{"formula": "NH2- and NH-covered beta-phase Si3N4(0001) (6.0 and 6.0 per nm², respectively)", "case": "F atom (bonded to Si; one of 2 alike) of intact adsorbed SiF2, coverage 0.67 per nm²", "xc": "PBEsol ΔSCF on r²SCAN+rVV10 geometries", "remark": "its lab check passed, but had no case like this; at best metastable, as a reacted form is lower", "core-level F 1s binding energy (from the vacuum level of the adsorbate-free surface, calibrated to one measured line) [eV]": 689.27}
{"formula": "α-cristobalite SiO2(101) with 4.9 Q³ silanols/nm²", "case": "F atom (bonded to Ga) of intact adsorbed GaF3, coverage 0.61 per nm²", "xc": "r²SCAN ΔSCF on r²SCAN+rVV10 geometries", "remark": "its lab check passed, but had no case like this", "core-level F 1s binding energy (from the vacuum level of the adsorbate-free surface, calibrated to one measured line) [eV]": 690.89}
{"formula": "hydroxylated α-Al2O3(0001), with 15.3 bridging OH per nm²", "case": "F atom (in F4P; bonded to P; F-P 1.55 Å; one of 2 alike) of reacted PF5 (split into F4HOP (with OH from the slab, with no bond to the surface) and F (on Al)), coverage 0.73 per nm²", "xc": "HSE06 ΔSCF on r²SCAN+rVV10 geometries", "remark": "its lab check passed, but had no case like this; other products may be lower", "core-level F 1s binding energy (from the vacuum level of the adsorbate-free surface, calibrated to one measured line) [eV]": 692.67}
{"formula": "clean Si(100)-p(2×2) surface with asymmetric dimers", "case": "F atom (in F3S; bonded to S; F-S 1.75 Å; one of 2 alike) of reacted SF6 (split into F3S (on Si) and 3 × F (on Si)), coverage 0.85 per nm²", "xc": "HSE06 ΔSCF on r²SCAN+rVV10 geometries", "remark": "its lab check passed, but had no case like this; other products may be lower", "core-level F 1s binding energy (from the vacuum level of the adsorbate-free surface, calibrated to one measured line) [eV]": 689.17}